Simulation summary

According to r²SCAN, Al4Sc3Si2 in P-62m (remark: metallic, and in good metals electrons carry most of the heat) has a bulk/shear modulus ratio of 1.67, a longitudinal elastic wave velocity (vl) of 7.46 km/s, a speed of sound (transverse waves) of 4.30 km/s, a Debye-averaged speed of sound of 4.77 km/s, a Debye temperature (ΘD) of 547 K and a minimum lattice thermal conductivity of 1.3 W/(m·K).
At the r²SCAN level, CsIO3 in Pmn21 shows a bulk/shear modulus ratio of 1.58, a longitudinal elastic wave velocity (vl) of 2.93 km/s, a speed of sound (transverse waves) of 1.71 km/s, a Debye-averaged speed of sound of 1.90 km/s, a Debye temperature (ΘD) of 206 K and a minimum lattice thermal conductivity of 0.47 W/(m·K).